{"compound": "silicon vacancy close to the interface between a SiO2 overlayer and 4H-SiC(11-20)", "system": "at a depth of 2.3 Å in the 4H-SiC from interface 1, site bound to 4 C", "method": "TASK", "remark": "one site in one model; the defect moves or rebonds away from this site; the same calculation in HSE06 missed its lab check", "transition level above valence band of 4H-SiC (-1/-2) [eV]": 1.37}
{"compound": "Bi on Ta's site in amorphous Ta50Si20N30", "system": "mean over sites", "method": "PBEsol on r2SCAN geometries", "remark": "not checked against measurements; a learned potential made the glass; some hops end in hardly any well; only 2 sites gave a value; sites were chosen for an easy hop of the host's atom", "barrier to hop into a neighbouring Ta vacancy [eV]": 0.36}